Simulation summary

formula & symmetry & system & method & remark & result \\
\hline
gold(I) fluoride & Pnma, No. 62 & - & r2SCAN+rVV10 & - & rms displacement of Au along the a axis at 298 K 0.091 Å; b-axis RMS displacement of Au at 298 K 0.075 Å; rms displacement of Au along c at 298 K 0.109 Å; rms displacement of F along the a axis at 298 K 0.108 Å; b-axis RMS displacement of F at 298 K 0.093 Å; rms displacement of F along c at 298 K 0.145 Å \\
InSbTe3 & R3m & electrons & r2SCAN with spin–orbit coupling & The undoped crystal's own electrons and holes change the coefficient by 10 μV/K or more up to 10¹⁹ per cm³ at 300 K, up to 10²⁰ at 600 K and up to 10²⁰ at 900 K, and the second set's often at heavier doping and lower temperature too. Those values hang on the overlap, and on giving electrons and holes the same relaxation time. r2SCAN can close a real gap. HSE06 gives these bands a gap of 0.12 eV & largest ratio of power factor to scattering time at room temperature 20 ×10¹⁰ W/(m K² s); largest ratio of power factor to scattering time at 600 K 56 ×10¹⁰ W/(m K² s); largest ratio of power factor to scattering time at 900 K 85 ×10¹⁰ W/(m K² s) \\
ZnIn2Te2S2 & P1 & electrons & r2SCAN with spin–orbit coupling & - & Seebeck coefficient S at T = 900 K and doping concentration 1e+18 cm⁻³ -447 μV K⁻¹; Seebeck coefficient S at T = 900 K and doping concentration 1e+19 cm⁻³ -260 μV K⁻¹; Seebeck coefficient S at T = 900 K and doping concentration 1e+20 cm⁻³ -142 μV K⁻¹ \\
CuZn2AlSe4 & I-42m, No. 121 & temp. 600 K & DFT-r2SCAN & - & lattice thermal conductivity (κ_l) along [100] 3.6 W/mK; κ_L along b 3.6 W/mK; lattice part of the thermal conductivity along c 3.8 W/mK \\
CaCuP2O7 & P2_1/c, No. 14 & temp. 300 K & DFT-r2SCAN & - & lattice thermal conductivity 2.7 W/mK; lattice thermal conductivity without isotope scattering 2.7 W/mK; lattice contribution to the thermal conductivity with 100 nm grains 2.2 W/mK; phonon thermal diffusivity D_ph 1.1 mm²/s; C_V/V 2.33 MJ/(m³ K); specific-heat-weighted anharmonic phonon linewidth in percent of frequency 2.0 \\
Ba3Ga3TaSi2O14 & P321 & - & DFT-r2SCAN & - & ω_LO,max 1028 1/cm \\
beta-NaFeO2-type lithium thiogallate & - & - & DFT-HSE06 & - & high-frequency dielectric constant 4.42; refractive index (RI) 2.10; optical anisotropy Δn 0.039; reflectivity below the band gap 0.126; electronic part of the polarisability (α_el) 10.2 Å³ per formula unit \\
CaInAlS4 & Cmcm, No. 63 & temp. 600 K & DFT-r2SCAN & - & phonon thermal conductivity in the a direction inside one 100 nm grain 1.7 W/mK; lattice thermal conductivity along the b axis within a single 100 nm grain 1.2 W/mK; lattice thermal conductivity κ_L of an individual 100 nm crystallite along the c axis 2.4 W/mK \\
CoInF6 & P-1 & - & r2SCAN+U & - & √⟨u²⟩ per Cartesian component for Co at 298 K 0.093 Å; √⟨u²⟩ per Cartesian component for In at 298 K 0.097 Å; √⟨u²⟩ per Cartesian component for F at 298 K 0.127 Å \\
AgV2O6 & P-1 & - & DFT-r2SCAN & - & F_vib including zero-point energy at 50 K 71 meV/atom; F_vib including zero-point energy at 100 K 69 meV/atom; F_vib including zero-point energy at 200 K 61 meV/atom; F_vib including zero-point energy at 298 K 45 meV/atom; F_vib including zero-point energy at 600 K -39 meV/atom; F_vib including zero-point energy at 1000 K -205 meV/atom \\
Ag4SeS & P4mm, No. 99 & - & DFT-r2SCAN & signs depend on the cell's orientation & second-order NLO tensor element d33 9.42 pm/V; second-order NLO tensor element d31 5.38 pm/V \\
MgBe2S3 & Cc, No. 9 & - & DFT-r2SCAN & - & powder SHG coefficient 1.82 pm/V; maximum SHG coefficient d for parallel pump and harmonic polarizations 2.67 pm/V; Miller's ratio 0.041 pm/V \\
L11 PtCu & - & - & PBEsol with spin–orbit coupling & - & ħω_max 31 meV \\
SbP5 & Cm, No. 8 & - & r2SCAN+rVV10 and r2SCAN & - & k²_max (thickness-shear mode) 4.5 %; largest effective e_31 of a substrate-clamped film 0.36 C/m²; energy harvesting figure of merit in the optimum orientation 1.1 GPa \\
Ba3SnP3 & P2_1/c, No. 14 & temp. 300 K & r2SCAN+rVV10 & - & phonon frequency below which 50% of the heat is carried 29 1/cm; phonon frequency below which 90% of the heat is carried 91 1/cm \\
Ba2ZrTiN4 & P4mm, No. 99 & holes in the valence band & r2SCAN with spin–orbit coupling & The undoped crystal's own electrons and holes change the coefficient by 10 μV/K or more up to 10¹⁸ per cm³ at 900 K, and the second set's often at heavier doping and lower temperature too. Those values hang on the gap, and on giving electrons and holes the same relaxation time. r2SCAN usually makes a gap too narrow. HSE06 gives these bands a gap of 1.86 eV & Seebeck coefficient S at T = 600 K and doping concentration 1e+18 cm⁻³ 685 μV K⁻¹; Seebeck coefficient S at T = 600 K and doping concentration 1e+19 cm⁻³ 488 μV K⁻¹; Seebeck coefficient S at T = 600 K and doping concentration 1e+20 cm⁻³ 299 μV K⁻¹; Seebeck coefficient S at T = 600 K and doping concentration 1e+21 cm⁻³ 148 μV K⁻¹ \\